CoNiPd2 in P-6m2, No. 187 was studied in PBEsol (remark: doubtful: two programs disagree under PBEsol), where its DOS near EF (about ±0.2 eV) equals 1.395 states/eV per atom. Within vdW-DF, MoCo3Pt4 in I4/mmm is found to have a DOS near EF (about ±0.2 eV) of 1.232 states/eV per atom, a spin polarization ratio near the Fermi energy of -31.85 % and a maximum local spin moment of 1.880 μ_B. Zr4Pd5In in P4/mmm, No. 123 (+2% axial strain along [110] at fixed cross-section) was studied in r²SCAN, where its DOS near EF (about ±0.2 eV) equals 0.894 states/eV per atom, its E(ε) − E(0) equals 3.806 meV per atom and its longitudinal stress in uniaxial tension (+) or compression (−) equals 3.157 GPa. Mg5Zr3 in I4/mmm, No. 139 was studied in r²SCAN, where its DOS near EF (about ±0.2 eV) equals 0.973 states/eV per atom. Within LAK, AgIn3N2Se2 in P-4m2, No. 115 is found to have a DOS near EF (about ±0.2 eV) of 0.122 states/eV per atom. Within BLYP, IrRhSn4 in P4/mmm, No. 123 is found to have a DOS near EF (about ±0.2 eV) of 0.468 states/eV per atom. ScMoN2 in R-3m, No. 166 was studied in PBEsol, where its DOS near EF (about ±0.2 eV) equals 0.351 states/eV per atom and its average Fermi velocity equals 5.397 10⁵ m/s. Bi2Se3 (bismuth selenide) in R-3m, No. 166 was studied in r²SCAN (remark: doubtful: the average over energy may be far from the value at the Fermi level itself, and can even change the other way), where its DOS near EF (about ±0.2 eV) equals 0.201 states/eV per atom. Within r²SCAN+D3(BJ), VTiNbS6 in Cm, No. 8 is found to have a DOS near EF (about ±0.2 eV) of 0.192 states/eV per atom, a spin polarization ratio near the Fermi energy of 59.87 % and a maximum local spin moment of 1.242 μ_B. Within WC, Pb3Zn2Te5 in R-3m, No. 166 is found to have a DOS near EF (about ±0.2 eV) of 0.100 states/eV per atom. Within r²SCAN, MnFePtNi5 in Amm2, No. 38 (+1% uniaxial strain parallel to [100]) is found to have a DOS near EF (about ±0.2 eV) of 0.456 states/eV per atom, a spin polarization ratio near the Fermi energy of -39.32 % and a maximum local spin moment of 3.687 μ_B. Within HSE06, Zr2BN in Cmcm, No. 63 is found to have a DOS near EF (about ±0.2 eV) of 0.240 states/eV per atom, a VRH shear modulus G of 134.3 GPa, a VRH Young's modulus of 334.5 GPa, a VRH Poisson's ratio of 0.245, a vL (polycrystal) of 7.663 km s⁻¹ and a shear sound speed (polycrystalline) of 4.453 km s⁻¹. V2CAs2 in R-3m, No. 166 (+1.5% equibiaxial strain in (0001)) was studied in rev-vdW-DF2 (remark: doubtful: the average over energy may be far from the value at the Fermi level itself, and can even change the other way), where its DOS near EF (about ±0.2 eV) equals 0.692 states/eV per atom. Within MS1, MnCu3Zn4 in P4/mmm, No. 123 (-1.5% equibiaxial strain in (100)) is found to have a DOS near EF (about ±0.2 eV) of 0.317 states/eV per atom, a spin polarization ratio near the Fermi energy of -23.16 % and a maximum local spin moment of 2.899 μ_B. TaNbV2C3 in R3m, No. 160 was studied in PBEsol, where its DOS near EF (about ±0.2 eV) equals 0.533 states/eV per atom. Mn6FeGaO2 in Fm-3m, No. 225 was studied in PBEsol, where its DOS near EF (about ±0.2 eV) equals 0.884 states/eV per atom, its spin polarization ratio near the Fermi energy equals -11.08 %, its VRH shear modulus G equals 35.61 GPa, its VRH Young's modulus equals 96.15 GPa, its elastic modulus C11 equals 178.8 GPa and its elastic modulus C12 equals 71.05 GPa. Within r²SCAN+D3(BJ), CdV2S6 in C2/m, No. 12 (constrained to the MnV2S6 lattice) (remark: doubtful) is found to have a DOS near EF (about ±0.2 eV) of 0.386 states/eV per atom. Nb2PtAg3 in Pmm2, No. 25 was studied in SCAN, where its DOS near EF (about ±0.2 eV) equals 0.429 states/eV per atom. Within PBEsol, Fe3Pt2Ni in C2/m (at 9 GPa) is found to have a DOS near EF (about ±0.2 eV) of 0.715 states/eV per atom, a spin polarization ratio near the Fermi energy of -39.46 % and a maximum local spin moment of 2.752 μ_B. Within PBEsol, PtGa in Pm-3m, No. 221 (constrained to the PtAl lattice) is found to have a DOS near EF (about ±0.2 eV) of 0.395 states/eV per atom and an average Fermi velocity of 7.946 10⁵ m/s. La3Mg4Lu in P4/mmm, No. 123 (+1.5% equibiaxial strain in (001)) was studied in HSE06, where its DOS near EF (about ±0.2 eV) equals 0.981 states/eV per atom, its E(ε) − E(0) equals 1.956 meV per atom and its mean in-plane normal stress in the tension-positive convention equals 0.589 GPa. Within r²SCAN, CePt2Zn3 in P6/mmm, No. 191 (-1% equibiaxial strain in (0001)) is found to have a DOS near EF (about ±0.2 eV) of 1.214 states/eV per atom, a spin polarization ratio near the Fermi energy of 59.53 %, a maximum local spin moment of 0.599 μ_B, an E(ε) − E(0) of 2.028 meV per atom and a mean in-plane normal stress in the tension-positive convention of -1.679 GPa. Sc3RuGa3Ge2 in P-62m, No. 189 was studied in WC, where its DOS near EF (about ±0.2 eV) equals 0.301 states/eV per atom. Within optPBE-vdW, Ta7Mo in P4/mmm, No. 123 (+2% biaxial strain in (001), no Poisson relaxation) is found to have a DOS near EF (about ±0.2 eV) of 1.346 states/eV per atom and a mean in-plane normal stress in the tension-positive convention of 7.936 GPa. Nb2Fe3Mo in R-3m, No. 166 was studied in r²SCAN+rVV10, where its DOS near EF (about ±0.2 eV) equals 1.240 states/eV per atom. NbW8 in I4/mmm, No. 139 (-3% equibiaxial strain in (001)) was studied in r²SCAN, where its DOS near EF (about ±0.2 eV) equals 0.363 states/eV per atom, its E(ε) − E(0) equals 54.47 meV per atom and its mean in-plane normal stress in the tension-positive convention equals -18.52 GPa. trigonal barium disilicide in P-3m1, No. 164 (+0.8% uniaxial strain parallel to [11-20]) was studied in PBEsol, where its DOS near EF (about ±0.2 eV) equals 0.373 states/eV per atom, its average Fermi velocity equals 5.958 10⁵ m/s, its E(ε) − E(0) equals 0.481 meV per atom and its longitudinal stress in uniaxial tension (+) or compression (−) equals 0.664 GPa. NdPt2SiGe in I4mm, No. 107 (under +3.6% shear between [001] and [100]) was studied in MS0, where its DOS near EF (about ±0.2 eV) equals 0.755 states/eV per atom, its spin polarization ratio near the Fermi energy equals 0.90 % and its maximum local spin moment equals 2.654 μ_B. Within optB88-vdW, Au2InSn in R3m, No. 160 is found to have a DOS near EF (about ±0.2 eV) of 0.389 states/eV per atom and an average Fermi velocity of 10.35 10⁵ m/s. Within r²SCAN, MoTiGaC in P-3m1 (on the lattice of MoCrGaC) is found to have a DOS near EF (about ±0.2 eV) of 0.284 states/eV per atom. Mo2CoGe in F-43m (on the lattice of Fe2CoGe) was studied in PBEsol, where its DOS near EF (about ±0.2 eV) equals 0.841 states/eV per atom, its average Fermi velocity equals 2.622 10⁵ m/s, its spin polarization ratio near the Fermi energy equals 22.62 % and its maximum local spin moment equals 0.268 μ_B. Mn2Fe3Al4 in P-3m1 (at 8 GPa) was studied in r²SCAN, where its DOS near EF (about ±0.2 eV) equals 0.446 states/eV per atom, its spin polarization ratio near the Fermi energy equals -14.36 % and its maximum local spin moment equals 3.068 μ_B.